Computed values

compound, symmetry, theory, mean force constant of Cs (PBEsol) [N/m]
CsHoZnTe3, No. 63, "PBEsol, harmonic", 22